Simulation summary

r2SCAN meta-GGA run on Bi1 O6 Os2 in C2/c finished: unsigned quadrupole coupling constant (QCC) of Os = 354 MHz, highest nuclear quadrupole resonance frequency of osmium = 193 MHz
r2SCAN meta-GGA run on Ag1 Ba1 In2 Ir1 in P4/mmm finished: unsigned quadrupole coupling constant (QCC) of Ir = 61.2 MHz, highest nuclear quadrupole resonance frequency of iridium = 30.6 MHz
r2SCAN meta-GGA run on Au1 B2 Hf2 in Cmmm finished: unsigned quadrupole coupling constant (QCC) of Au = 73.7 MHz, highest nuclear quadrupole resonance frequency of gold = 36.9 MHz, electric field gradient Vzz at B = 0.53 ×10²¹ V/m², B quadrupolar asymmetry parameter ηQ = 0.41, unsigned quadrupole coupling constant (QCC) of B = 0.523 MHz, highest nuclear quadrupole resonance frequency of boron = 0.269 MHz
r2SCAN meta-GGA run on CuAuZn in I4mm finished: unsigned quadrupole coupling constant (QCC) of Au = 129 MHz, highest nuclear quadrupole resonance frequency of gold = 64.5 MHz
r2SCAN meta-GGA run on Au1 Ir1 Zr4 in F-43m finished: unsigned quadrupole coupling constant (QCC) of Au = 188 MHz, highest nuclear quadrupole resonance frequency of gold = 94.2 MHz
r2SCAN meta-GGA run on Ta2IrAu in P4/mmm finished: unsigned quadrupole coupling constant (QCC) of Ir = 140 MHz, highest nuclear quadrupole resonance frequency of iridium = 69.9 MHz, electric field gradient Vzz at Au = -24.5 ×10²¹ V/m², Au quadrupolar asymmetry parameter ηQ = 0.00, unsigned quadrupole coupling constant (QCC) of Au = 324 MHz, highest nuclear quadrupole resonance frequency of gold = 162 MHz
r2SCAN meta-GGA run on Ir1 La1 Pt1 Sn2 in P4/nmm finished: unsigned quadrupole coupling constant (QCC) of Ir = 18.6 MHz, highest nuclear quadrupole resonance frequency of iridium = 9.32 MHz, electric field gradient Vzz at Pt = 5.03 ×10²¹ V/m², Pt quadrupolar asymmetry parameter ηQ = 0.00
r2SCAN meta-GGA run on Au1 Ni2 Pt3 in P4/mmm finished: unsigned quadrupole coupling constant (QCC) of Au = 5.91 MHz, highest nuclear quadrupole resonance frequency of gold = 2.96 MHz
r2SCAN meta-GGA run on Al1 Au2 Hf3 in Fd-3m finished: unsigned quadrupole coupling constant (QCC) of Au = 193 MHz, highest nuclear quadrupole resonance frequency of gold = 96.5 MHz
r2SCAN meta-GGA run on Au1 Ba4 Cu1 in P21/c finished: unsigned quadrupole coupling constant (QCC) of Au = 61.0 MHz, highest nuclear quadrupole resonance frequency of gold = 31.5 MHz
r2SCAN meta-GGA run on CaAuSi in P63/mmc finished: unsigned quadrupole coupling constant (QCC) of Au = 453 MHz, highest nuclear quadrupole resonance frequency of gold = 226 MHz
r2SCAN+rVV10 run on Mg2HgZnSe4 in I-42m finished: unsigned quadrupole coupling constant (QCC) of Hg = 38.1 MHz, highest nuclear quadrupole resonance frequency of mercury = 19.0 MHz